* Si: the Si(001) surface with 1 F, 1 Ge and 1 H added, and 1 Si removed, structure f3c010: PBEsol total energy change from the initial state -3.48 eV